DFT results

1. Ir (001) on top of CaWO$_{4}$ (001) (scheelite type): r2SCAN+rVV10 (remark: this method failed a lab check: a work of adhesion's change between two substrates) interfacial cleavage energy 0.940 J/m^2, work of adhesion W$_{ad}$ (at most 2γ_metal) 0.943 J/m^2, equilibrium wetting angle θ$_{eq}$ 137 degrees
2. TiSe (10-10) [P6$_{3}$/mmc]/IrSi (011) [Pnma]: r2SCAN+rVV10 work of separation (WoS) 2.05 J/m^2, shortest distance across the interface 2.49 Å, contact potential difference Φ(TiSe) − Φ(IrSi) -0.986 eV
3. BiVO$_{4}$ (010) [C2/c]/CaMoO$_{4}$ (001) [I4$_{1}$/a]: r2SCAN+rVV10 work of separation (WoS) 1.32 J/m^2, shortest distance across the interface 2.44 Å, dipole potential step across the interface 0.358 eV
4. Ti$_{2}$AlC (0001) [P6$_{3}$/mmc]/BN (100) [F-43m], lattice match 2: r2SCAN+rVV10 (remark: this method failed a lab check: work of separation) work of separation (WoS) 5.69 J/m^2
5. FeCo (110) [Pm-3m]/Lu$_{2}$O$_{3}$ (110) [Ia-3]: r2SCAN+rVV10 (remark: this method failed a lab check: work of separation) work of separation (WoS) 1.40 J/m^2
6. R-3c Al2O3(01-12) on F-43m BAs(110): r2SCAN+rVV10 work of separation (WoS) 1.10 J/m^2, shortest distance across the interface 1.50 Å, dipole potential step across the interface -1.75 eV
7. Fd-3m LiGa(111) on Ibam SiS2(100): r2SCAN+rVV10 (remark: this method failed a lab check: work of separation) work of separation (WoS) 0.214 J/m^2
8. Na (111) [Im-3m]/HfSe$_{2}$ (0001) [P-3m1]: r2SCAN+rVV10 (remark: this method failed a lab check: work of separation) work of separation (WoS) 0.953 J/m^2